* monoclinic La2NiAgZn(10-1) surface [P2_1/m, no. 11], outermost layer La, subsurface Ag: r²SCAN surface energy 0.74 J m⁻²
* Heusler GdAg2In(110) surface, outermost layer GdAg2In, subsurface GdAg2In: r²SCAN surface energy 1.11 J m⁻²
* cubic PdAl(110) surface [P2_13, no. 198], outermost layer Pd, subsurface PdAl: r²SCAN surface energy 1.91 J m⁻²
* tetragonal NbSiSb(100) surface [P4/nmm, no. 129], outermost layer a half layer of NbSiSb, subsurface NbSiSb: r²SCAN surface energy 1.76 J m⁻²
* trigonal potassium fluorogermanate(0001) surface, outermost layer K, subsurface 3 F: r²SCAN surface energy 0.18 J m⁻²
* trigonal Co2Ga2Sn(0001) surface [P-3m1, no. 164], outermost layer Ga, subsurface Co: r²SCAN surface energy 1.57 J m⁻²
* tetragonal CsAgO(001) surface [I4/mmm, no. 139], outermost layer CsAgO, subsurface CsAgO: r2SCAN+rVV10 surface energy 0.32 J m⁻²
* monoclinic Na3GaS3(10-2) surface [P2_1/c, no. 14], outermost layer Na, subsurface Na and 2 S: r²SCAN surface energy 0.38 J m⁻²
* orthorhombic Ti6Ge5(010) surface [Ibam, no. 72], outermost layer a half layer of Ge, subsurface Ti: r²SCAN surface energy 1.59 J m⁻²
* monoclinic C14H14Cl2N4Zn(100) surface [P2_1, no. 4], outermost layer H (out of CH2), subsurface H (out of NH), H, a half layer of C, C, N (out of NH), Cl, CH (out of CH2) and CH3: r2SCAN+rVV10 surface energy 0.16 J m⁻²
* La2C2Cl [C2/c], (101) surface, ending in La over C2Cl: r²SCAN surface energy 0.75 J m⁻²
* Sr2Ga2O5 [Pbca], (010) surface, ending in Sr over half a plane of Sr and O: r²SCAN surface energy 1.13 J m⁻²